DFT results

According to optB88-vdW//r2SCAN+rVV10, the reaction MoO2(acac)* + H2 → MoHO(OH)(acac)* on hydroxylated monoclinic ZrO2(-111), with 4.5 bridging OH per nm², carrying the product of O-H* + MoO2(acac)2 → O-MoO2(acac)* + Hacac (simulation cell cross-section 1.33 nm²) (remark: not checked against measurements) has an E_a from the adsorbed state of 1.52 eV, a transition-state energy relative to the separated reactants of 1.35 eV and a ΔE_rxn (separated reactants → adsorbed products) of 0.51 eV.
At the RPBE//r2SCAN+rVV10 level, the reaction HfCp(NMe2)3 → C11H22HfN3* + H* (by C-H scission; HfCp(NMe2)3 = (cyclopentadienyl)tris(dimethylamido)hafnium) on clean Cu(100) (simulation cell cross-section 1.01 nm²) (remark: r2SCAN+rVV10 missed its lab check on barriers; crowded by its periodic images; the adsorbed molecule has a nearly broken bond) shows an E_a from the adsorbed state of 1.47 eV.
According to r2SCAN+rVV10, the reaction Mo(NMe2)3* + H2 → MoH(NMe2)2* + HNMe2 on Si(100)-(2×1), with one H on each dimer atom, carrying the product of Si-H* + Mo(NMe2)4 → Si-Mo(NMe2)3* + HNMe2 (simulation cell cross-section 1.18 nm²) (remark: not checked against measurements; a lower path may exist; the precursor's own reaction is doubtful) has an E_a from the adsorbed state of 1.13 eV and a transition-state energy relative to the separated reactants of 0.84 eV.
At the rev-vdW-DF2//r2SCAN+rVV10 level, the reaction O-H* + Mo(NtBu)2(NMe2)2 → O-Mo(NtBu)2(NMe2)* + HNMe2 (Mo(NtBu)2(NMe2)2 = bis(tert-butylimido)bis(dimethylamido)molybdenum) on amorphous HfO2 with 6.7 OH per nm² (2.39 nm² cell) (remark: r2SCAN+rVV10 missed its lab check on barriers; one patch of a glass that a learned potential made) shows an E_a from the adsorbed state of 0.19 eV and a transition-state energy relative to the separated reactants of -1.04 eV.
At the optB88-vdW//r2SCAN+rVV10 level, the reaction Ru(chd)(CO)3 → Ru(chd)(CO)2* + CO* (Ru(chd)(CO)3 = tricarbonyl(1,3-cyclohexadiene)ruthenium) on clean Pt(111) (simulation cell cross-section 1.07 nm²) (remark: r2SCAN+rVV10 missed its lab check on barriers; a higher saddle may lie on the way; an unconfirmed saddle; its electronic state is in doubt; the adsorbed molecule has a nearly broken bond) shows an E_a from the adsorbed state of 0.12 eV.
At the rev-vdW-DF2//r2SCAN+rVV10 level, the reaction Hf(OiPr)4 → C12H27HfO4* + H* (by C-H scission; Hf(OiPr)4 = tetraisopropoxohafnium) at a full inhibitor layer of (dimethylamino)trimethylsilane (bound by SiMe3(NMe2) → SiC5H14N* + ½ H2; 1.9 per nm²) on clean Ru(0001) (simulation cell cross-section 1.57 nm²) (remark: not checked against measurements; an unconfirmed saddle; the inhibitors move aside, over an unknown barrier) shows an E_a from the adsorbed state of 0.96 eV.
At the r2SCAN+rVV10 level, the reaction SiMe3(NMe2) → C5H14NSi* + H* (by C-H scission; SiMe3(NMe2) = (dimethylamino)trimethylsilane) on clean Rh(111) (simulation cell cross-section 0.99 nm²) (remark: this method missed its lab check on barriers; r2SCAN+rVV10's magnetism here may be an artefact) shows an E_a from the adsorbed state of 0.38 eV and a transition-state energy relative to the separated reactants of -1.15 eV.
According to optB88-vdW//r2SCAN+rVV10, the reaction C2H3O2* + H2 → AcOH + H* at a full inhibitor layer of acetic acid (bound by AcOH + OH* → C2H3O2* + H2O; 4.1 per nm²) on amorphous MoO3 with 4.1 OH/nm² (model of the native oxide on Mo) (simulation cell cross-section 1.46 nm²) (remark: r2SCAN+rVV10 missed its lab check on layers' densities and losses; from a constrained structure, not a true saddle; one patch of a glass that a learned potential made; the reference surface relaxed to a lower form) has an E_a from the adsorbed state of 1.37 eV and a transition-state energy relative to the separated reactants of 1.28 eV.
At the rev-vdW-DF2//r2SCAN+rVV10 level, the reaction OMe* + MoOCl4 → Cl* + MoOCl3(OMe) on (101) face of α-cristobalite (SiO2) bearing 4.9 OCH3 groups per square nanometer (simulation cell cross-section 1.63 nm²) (remark: r2SCAN+rVV10 missed its lab check on barriers) shows an E_a from the adsorbed state of 1.26 eV and a transition-state energy relative to the separated reactants of 0.75 eV.
According to rev-vdW-DF2//r2SCAN+rVV10, the reaction C2H3O2* + H2 → AcOH + H* at a full inhibitor layer of acetic acid (bound by AcOH → C2H3O2* + ½ H2; 5.2 per nm²) on clean c-TaN(100), distorted (simulation cell cross-section 1.54 nm²) (remark: r2SCAN+rVV10 missed its lab check on layers' densities and losses; a structure isn't fully relaxed; the ideal slab's distortion is peculiar to this cell; the top comes before the co-reactant splits) has an E_a from the adsorbed state of 1.20 eV and a transition-state energy relative to the separated reactants of 1.15 eV.
At the r2SCAN+rVV10 level, the reaction MoOF3* + H2 → MoHOF2* + HF on wurtzite CoO(0001) with 5.7 bridging OH per nm² (a model of cobalt's native oxide), carrying the product of MoOF4 → MoOF3* + F* (simulation cell cross-section 1.40 nm²) (remark: not checked against measurements; a lower path may exist; a spin crossing wasn't calculated; the precursor's own reaction is doubtful; the products lie above the transition state; the saddle covers only part of the step) shows an E_a from the adsorbed state of 0.91 eV and a transition-state energy relative to the separated reactants of 0.81 eV.
According to r2SCAN+rVV10, the reaction N-H* + RuCp2 → N-Ru(C5H5)* + CpH (RuCp2 = bis(cyclopentadienyl)ruthenium) on TiN(111), with a full layer of NH in the places of the next N (0.93 nm² cell) (remark: this method missed its lab check on barriers) has an E_a from the adsorbed state of 3.16 eV and a transition-state energy relative to the separated reactants of 2.50 eV.
At the r2SCAN+rVV10 level, the reaction Ru(EtCp)2 → C14H17Ru* + H* (by C-H scission; Ru(EtCp)2 = bis(ethylcyclopentadienyl)ruthenium) at a full inhibitor layer of bis(dimethylamino)dimethylsilane (bound by SiMe2(NMe2)2 → SiC6H17N2* + ½ H2; 0.7 per nm²) on clean Co(0001) (simulation cell cross-section 1.47 nm²) (remark: not checked against measurements; the inhibitors move aside, over an unknown barrier) shows an E_a from the adsorbed state of 0.33 eV.
At the HSE06-D3(BJ)//r2SCAN+rVV10 level, the reaction O-H* + Ru(C6H6)(chd) → O-Ru(C6H6)(chd·H)* (Ru(C6H6)(chd) = (benzene)(1,3-cyclohexadiene)ruthenium) on β-Si3N4(0001) with 6.0 OH and 6.0 NH per nm² (1.50 nm² cell) (remark: r2SCAN+rVV10 missed its lab check on barriers; a lower path may exist; the saddle may be that of another motion; the slab has a lower form) shows an E_a from the adsorbed state of 0.82 eV and a transition-state energy relative to the separated reactants of 0.03 eV.
According to ωB97M-V//r2SCAN+rVV10, the reaction O-H* + Hf(OtBu)4 → O-Hf(OtBu)3* + tBuOH (Hf(OtBu)4 = tetrakis(tert-butoxo)hafnium) on amorphous Si2N2O with surface coverages of 1.7 nm⁻² for NH2, 3.4 nm⁻² for OH and 3.4 nm⁻² for NH (simulation cell cross-section 1.18 nm²) (remark: r2SCAN+rVV10 missed its lab check on barriers; a lower, reacted state exists; crowded by its periodic images; its edge-sharing tetrahedra may be unusually reactive; one patch of a glass that a learned potential made; the slab has a lower form) has an E_a from the adsorbed state of 0.41 eV.
According to RPBE//r2SCAN+rVV10, the reaction HfCp(OMe)3 → Hf(OMe)3* + C5H5* (HfCp(OMe)3 = (cyclopentadienyl)trimethoxohafnium) on bare TiSi2 (C54) (001) (simulation cell cross-section 1.57 nm²) (remark: r2SCAN+rVV10 missed its lab check on barriers; a higher saddle may lie on the way; the saddle may be that of another motion; the slab has a lower form) has an E_a from the adsorbed state of 0.66 eV and a transition-state energy relative to the separated reactants of -0.36 eV.